{"compound": "unmodified copper (111)", "system": "ordered monolayer of the thiol C12H23F3S (R-SH → RS* + ½ H2, R = 12,12,12-trifluorododecyl), molecular coverage 4.55 nm⁻², 1 per periodic cell", "method": "rev-vdW-DF2", "remark": "this kind of calculation missed its lab check; without the metal adatoms that real thiolates bind; such changes were mostly too negative", "work function change upon coating [eV]": 0.09}
{"compound": "unmodified ruthenium (0001)", "system": "ordered monolayer of the phosphonic acid C4H11O3P (R-PO(OH)2 → RPO3H* + ½ H2, R = butyl), molecular coverage 3.97 nm⁻², 1 per periodic cell", "method": "BEEF-vdW on rev-vdW-DF2 geometries", "remark": "this kind of calculation missed its lab check; such changes were mostly too negative", "work function change upon coating [eV]": -2.32}
{"compound": "bare monoclinic HfO2(001)", "system": "ordered monolayer of the thiol C12H10S (R-SH → RS* + H*, R = biphenyl-4-yl, H* on a surface anion), 3.79 molecules per nm², 2 per cell", "method": "rev-vdW-DF2", "remark": "this kind of calculation missed its lab check; such changes were mostly too negative", "ΔΦ (vacuum level shift, no band bending) [eV]": -1.29}
{"compound": "unmodified silver (111)", "system": "ordered monolayer of the thiol C4H10S (R-SH → RS* + ½ H2, R = butyl), molecular coverage 4.63 nm⁻², 1 per periodic cell", "method": "rev-vdW-DF2", "remark": "this kind of calculation missed its lab check; without the metal adatoms that real thiolates bind; such changes were mostly too negative", "work function change upon coating [eV]": -0.56}
{"compound": "bare m-WO3(001) surface", "system": "ordered monolayer of the amine C18H39N (R-NH2 → RNH2*, R = octadecyl), molecular coverage 3.69 nm⁻², 2 per periodic cell", "method": "rev-vdW-DF2", "remark": "this kind of calculation missed its lab check; such changes were mostly too negative", "ΔΦ (vacuum level shift, no band bending) [eV]": -1.99}
{"compound": "bare W(110)", "system": "ordered monolayer of the thiol C11H24OS (R-SH → RS* + ½ H2, R = 11-hydroxyundecyl), 4.72 molecules per nm², 1 per cell", "method": "r2SCAN+rVV10 on rev-vdW-DF2 geometries", "remark": "this kind of calculation missed its lab check; such changes were mostly too negative", "work function change upon coating [eV]": -3.11}
{"compound": "bare Ir(111)", "system": "ordered monolayer of the phosphonic acid C8H19O3P (R-PO(OH)2 → RPO3H* + ½ H2, R = octyl), 4.49 molecules per nm², 2 per cell", "method": "r2SCAN+rVV10 on rev-vdW-DF2 geometries", "remark": "this kind of calculation missed its lab check; such changes were mostly too negative", "work function change upon coating [eV]": -2.39}
{"compound": "bare wurtzite ZnO(10-10)", "system": "ordered monolayer of the thiol C10H5F17S (R-SH → RS* + H*, R = 1H,1H,2H,2H-perfluorodecyl, H* on a surface anion), molecular coverage 2.98 nm⁻², 1 per periodic cell", "method": "optB88-vdW on rev-vdW-DF2 geometries", "remark": "this kind of calculation missed its lab check; such changes were mostly too negative", "ΔΦ (vacuum level shift, no band bending) [eV]": 0.35}